ScZrIn2 (P4/mmm, No. 123)
functional: r²SCAN
CIE 1976 lightness: 74
CIELAB a*: 1
color parameter b*: -1
C* value in CIELAB color space: 1

YPd2Au (P4/mmm, No. 123)
functional: r²SCAN
CIE 1976 lightness: 77
CIELAB a*: 3
color parameter b*: -2
C* value in CIELAB color space: 4

SrAgZn2 (R3m, No. 160)
functional: r²SCAN
CIE 1976 lightness: 84
CIELAB a*: -4
color parameter b*: 6
C* value in CIELAB color space: 7

YCrAl5 (P4/mmm, No. 123)
functional: r²SCAN
CIE 1976 lightness: 77
CIELAB a*: 2
color parameter b*: -1
C* value in CIELAB color space: 2

Mg6In5Sn (Cmmm, No. 65)
functional: r²SCAN
CIE 1976 lightness: 93
CIELAB a*: -2
color parameter b*: 0.00
C* value in CIELAB color space: 2

Mg6Zn5In (P2/m)
functional: r²SCAN
CIE 1976 lightness: 90
CIELAB a*: 5
color parameter b*: -3
C* value in CIELAB color space: 6

YCuAu (Cmcm, No. 63)
functional: r²SCAN
CIE 1976 lightness: 73
CIELAB a*: -2
color parameter b*: -3
C* value in CIELAB color space: 3

TaNb3In2C2 (P3m1, No. 156)
functional: r²SCAN
CIE 1976 lightness: 74
CIELAB a*: 2
color parameter b*: -4
C* value in CIELAB color space: 5

TaIr2 (C2/m, No. 12)
functional: r²SCAN
CIE 1976 lightness: 79
CIELAB a*: 0.00
color parameter b*: -1
C* value in CIELAB color space: 1

Y4Mg5Ag (C2/m, No. 12)
functional: r²SCAN
CIE 1976 lightness: 78
CIELAB a*: 1
color parameter b*: 1
C* value in CIELAB color space: 2

Rh3PdSn2 (Cmmm, No. 65)
functional: r²SCAN
CIE 1976 lightness: 80
CIELAB a*: 1
color parameter b*: 1
C* value in CIELAB color space: 2

MgRh4Zn2Si (P4/mmm, No. 123)
functional: r²SCAN
CIE 1976 lightness: 77
CIELAB a*: -3
color parameter b*: 1
C* value in CIELAB color space: 3

CaRhCuSi2 (I-4m2)
functional: r²SCAN
CIE 1976 lightness: 76
CIELAB a*: 7
color parameter b*: 17
C* value in CIELAB color space: 18

Ba2Al3Ge (Pmm2)
functional: r²SCAN
CIE 1976 lightness: 69
CIELAB a*: 4
color parameter b*: -6
C* value in CIELAB color space: 7

Ba2SrAu2 (P4/mbm)
functional: r²SCAN
CIE 1976 lightness: 85
CIELAB a*: -3
color parameter b*: 8
C* value in CIELAB color space: 9

HfTiIrCu (F-43m, No. 216)
functional: r²SCAN
CIE 1976 lightness: 70
CIELAB a*: 16
color parameter b*: 15
C* value in CIELAB color space: 22